Calculated properties

monoclinic Pb3Hf2SnO9 in #6 (in the Pb3Ti2SnO9 lattice) was studied in DFT-r2SCAN (remark: doubtful), where its hole conductivity effective mass (directional harmonic mean) equals 0.682 m_0. Within DFT-PBE, Mo12NiAl3 in Pmmm is found to have an E_f of -0.16 eV per atom. rhombohedral GdGaO3 in #161 was studied in DFT-PBE, where its theoretical band gap equals 3.12 eV. orthorhombic CoNiSi2 in #31 (ε_biax = -1% in the (001) plane) was studied in DFT-r2SCAN, where its density of states within about 0.2 eV of the Fermi energy equals 0.318 states/eV per atom. Within rev-vdW-DF2, monoclinic CuSb4AlTe8 in #12 (-1% [010] uniaxial strain) is found to have a longest Sb bond length in the first coordination shell of 3.319 Å and an average strain perpendicular to the loading direction of 0.317 %. tetragonal NiFe in #99 (-1.5% biaxial strain in (001), no Poisson relaxation) was studied in DFT-PBEsol, where its theoretical band gap equals 0.00 eV. TiAsCl in P3m1 (+0.5% biaxial strain in the (0001) plane) was studied in PBE+D3(BJ), where its ε_⊥ (normal to the (0001) plane) equals -0.213 %. PbGeBiAs in R3m (+0.75% biaxial strain in the (10-10) plane) was studied in rev-vdW-DF2, where its density of states within about 0.2 eV of the Fermi energy equals 0.372 states/eV per atom, its Fermi velocity averaged over the Fermi surface equals 9.410 10⁵ m/s, its strain energy equals 0.793 meV/atom and its avg. in-plane stress (+ = tension) equals 0.658 GPa. hexagonal TiC in #194 was studied in DFT-PBE, where its density of states within about 0.2 eV of the Fermi energy equals 0.120 states/eV per atom. orthorhombic VWO5 in #31 was studied in CHGNet 0.3.0 (machine-learned potential), where its V/N equals 13.4 A^3/atom. Within PBE0@PBE, rhombohedral BiInGa2O6 in #146 is found to have a theoretical band gap of 3.65 eV. cubic InF3 in #221 (ε_biax = -1% in the (110) plane) was studied in MACE-MPA-0+D3(BJ) (machine-learned potential), where its minimum optical phonon frequency ω_min at the Γ point (imaginary modes negative) equals 100.3 1/cm. monoclinic MgH4ZnO4 in #10 was studied in PBE+D4, where its electron effective mass m* equals 0.38 m_0. Within DFT-PBE, Li3Ag in Fm-3m is found to have a density of states within about 0.2 eV of the Fermi energy of 0.393 states/eV per atom and a Fermi velocity averaged over the Fermi surface of 7.296 10⁵ m/s. Within DFT-PBEsol, monoclinic HfGeSi4O12 in #5 (remark: doubtful) is found to have a longest O bond length in the first coordination shell of 1.762 Å. trigonal AuPdSn2 in #164 (in the AuInSn2 lattice) was studied in DFT-PBE, where its density of states within about 0.2 eV of the Fermi energy equals 0.443 states/eV per atom and its Fermi velocity averaged over the Fermi surface equals 8.229 10⁵ m/s.